Computed values

- tetragonal Zr2CN (P4/mmm, tetragonal): rev-vdW-DF2 volume 12.5 Å³/atom